Computed values

r2SCAN+rVV10, for the best-conducting or the mean polarisation gives Mg2IrAuSb2 [P-4m2] (remark: above a zero of ε1 at 2.17 eV that is too damped to count) an energy of the lowest plasmon for the best-conducting or the mean polarisation of 15.62 eV.